Computed values

| compound | case | method | remark | ionization potential (IP) [eV] |
|---|---|---|---|---|
| BiSbSe3 | 2D sheet, two layers, parallel, Se over Sb | MS2 | doubtful | 5.51 |
| indium monoselenide | 2D sheet, two layers, turned 180°, Se over a hollow | r2SCAN+D3(BJ) | - | 5.88 |
| MoTe2 | sheet, two layers, parallel, Te over Te | rev-vdW-DF2 | - | 5.05 |
| indium monotelluride | 2D sheet, two layers, parallel, Te over a hollow | DFT-r2SCAN | - | 5.26 |
| GaSe | sheet, two layers, turned 180°, Se over Ga | r2SCAN+D3(BJ) | - | 5.71 |
| Bi2SeTe2 | sheet, two layers, parallel, Te over Se | DFT-HSE06 | - | 5.27 |
| gallium(II) telluride | 2D sheet, two layers, parallel, Te over Te | DFT (LDA) | - | 5.28 |
| BiSbSeTe2 | 2D sheet, two layers, turned 180°, Te over Bi | PBE+D3 | doubtful | 5.79 |